First-principles data

Crystal  Case  Functional  Remark  Result
bare W(110)  reaction [C4H9O3P]H* + MoO2Cl2 → [C4H9O3P]MoOCl2(OH)* at a full inhibitor layer of butylphosphonic acid (bound by BuPO3H2 → PC4H10O3* + ½ H2; 5.4 per nm²), less one molecule per cell,, 1.48 nm² cell  optB88-vdW//r²SCAN+rVV10  not checked against measurements; its electronic state is in doubt; the reference layer relaxed to a lower form; the top may be a constrained point on the way into the layer  transition-state energy (relative to the separated reactants) -0.94 eV
methylated amorphous SiO2 as a model for SiOCH, with 2.8 Si–CH3 nm⁻² and 1.4 OH nm⁻²  reaction [CH3O3S]* + Ru(EtCp)2 → EtCp* + [CH3O3S]Ru(EtCp) (Ru(EtCp)2 = bis(ethylcyclopentadienyl)ruthenium) at a full inhibitor layer of methanesulfonic acid (bound by MeSO3H + OH* → CH3SO3* + H2O; 0.7 per nm²), 1.45 nm² of surface per supercell  ωB97M-V//r²SCAN+rVV10  not checked against measurements; a higher saddle may lie on the way; from a constrained structure, not a true saddle; one patch of a glass that a learned potential made; the slab may have a lower form  transition-state energy (relative to the separated reactants) 3.40 eV; activation barrier (from the adsorbed state) 4.15 eV